Computed values

SrLa3O4Se3(1 0 0) (Amm2), top layer a half layer of SrOSe, then La by r²SCAN → γ_surf 0.6 J m⁻²
calcium metaphosphate (CaP2O6) (Cc), C_{O} center, site 4a: 0.11 0.1 0.54 by DD-RSH-CAM → ε(2-/-) − Ev 7.24 eV, Ec − ε(2-/-) 3.26 eV
BaSb2B2O7 (R32), samarium at the antimony position by r2SCAN with HSE06 band edges (remark: 4f levels left out) → ε(0/+) − Ev 0.57 eV, Ec − ε(0/+) 3.02 eV
Rh6GaAl5 (Cmmm), (021) surface, ending in Rh over Al, Rh, Al, Rh, Al, Rh, Al, Rh and Al by r²SCAN → work function 4.6 eV